Computed values

PBEsol+D3(BJ) run on MgAu2ZnAl (space group P3m1) finished: density of electronic states g(E) within roughly 0.2 eV on either side of the Fermi level = 0.233 states/eV per atom
r2SCAN run on B19 MoRh (space group Pmma), -1.2% uniaxial strain along [010] finished: density of electronic states g(E) within roughly 0.2 eV on either side of the Fermi level = 0.765 states/eV per atom, average electron speed at the Fermi level = 5.321 10⁵ m/s, strain energy = 3.396 meV per atom, axial stress under uniaxial loading (tensile positive) = -6.142 GPa
MACE-MPA-0 (machine-learned potential) run on Rh4Co (space group I4/m) finished: VRH shear modulus G = 136.5 GPa, modulus of elasticity (Hill average) = 349.6 GPa, elastic tensor component C11 = 419.9 GPa, elastic tensor component C12 = 171.8 GPa, elastic tensor component C13 = 203.1 GPa, elastic tensor component C33 = 395.1 GPa
PBEsol run on NbGaCl₆ (space group R-3) (remark: doubtful) finished: hole conductivity effective mass (directional harmonic mean) = 0.989 m_0
mTASK run on Ba3Al2MoO9 (space group P-3m1), at 4 GPa finished: calculated direct gap E_g,dir = 2.596 eV
PBEsol run on CaBiS₂Br (space group C2/m), +3% (010) biaxial strain finished: static dielectric constant ε_0 = 19.6
r2SCAN+rVV10 run on Ti2MoAl2 (space group Amm2) finished: enthalpy of formation = -0.27 eV/atom
PBEsol run on MoGeO₂ (space group R-3m), -2% uniaxial strain parallel to [11-20] finished: average electron speed at the Fermi level = 6.170 10⁵ m/s, strain energy = 3.076 meV per atom, axial stress under uniaxial loading (tensile positive) = -4.737 GPa
PBEsol run on Ga5PAs4 (space group R3m) finished: bulk modulus B = 72 GPa
PBEsol run on ordered CdS₀.₈Se₀.₂ (space group Cm) finished: transverse sound velocity v_t of the polycrystalline aggregate = 1.844 km/s, Debye temperature Θ_D from the average sound velocity = 210.7 K
PBEsol run on MgMn₄Sn (space group F-43m) finished: lowest optical-branch frequency at the BZ center (negative for an imaginary mode) = 87.93 cm⁻¹
PBEsol run on MgPd₅ (space group P-62m), with the lattice vectors of RuPd₅ finished: lowest optical-branch frequency at the BZ center (negative for an imaginary mode) = 105.1 cm⁻¹